Simulation summary

| Compound | System | Functional | Remark | Cl 2p3/2 core-electron binding energy (CEBE) from the adsorbate-free substrate's vacuum level on a scale anchored to one measured line [eV] |
|---|---|---|---|---|
| bare α-Al2O3(0001) | Cl atom (in Cl3Hf; bonded to Hf) of the adsorbed product of the step HfCl4 → HfCl3* + Cl*, coverage 0.73 per nm² | r2SCAN ΔSCF on r2SCAN+rVV10 geometries | its lab check passed, but had no case like this; the product may have lower forms | 203.43 |